First-principles data

GGA-PBE gives a neutral Ge self-interstitial in monoclinic ordered Sn₀.₂₅Ge₀.₇₅Te (Cm, monoclinic) (supercell size: 24 atoms) a calculated occupied-unoccupied gap of 0.000 eV. PBEsol+D3(BJ) gives a neutral Bi-on-Sb antisite in a sheet of Bi4Sb2Te9 (30-atom cell) an ionisation energy of 5.26 eV. LDA predicts that a (001) slab of silicon-II (film 12.4 angstroms in thickness) (remark: doubtful: it includes the strain energy of another functional's geometry) has a surface energy per unit area of 1.24 J m-2. Experiment gives Si (Fd-3m) a surface energy of 1.24 J/m². PET-OMAD-S (machine-learned potential) gives monoclinic ordered PbTe₀.₅Se₀.₅ (Cm, monoclinic) a volume of 31.3 A^3/atom. LDA gives a (110) slab of zincblende Si₀.₅Ge₀.₅ (film thickness: 6.0 Å, termination: H) a CBM depth below vacuum of 2.98 eV. GGA-PBEsol predicts that a (11-20) slab of hexagonal HfVN₂ (P-6m2, hexagonal) (film 8.8 angstroms in thickness) has an E_vac − EF of 3.88 eV. PBEsol+D3(BJ) gives the (001) surface of AuBe (P213) (7.0 Å film) (remark: doubtful: it includes the strain energy of another functional's geometry) a surface energy per unit area of 2.34 J m-2. GGA-PBEsol predicts that Sr at the Ca position in hexagonal CaPt₅ (P6/mmm, hexagonal) (site fraction 1/6) has a lattice parameter along the a axis of 5.326 Å, a c of 4.372 Å, an average distance from the dopant site to its 18 nearest neighbors of 3.339 Å and a change in cell volume per atom of 0.469 %.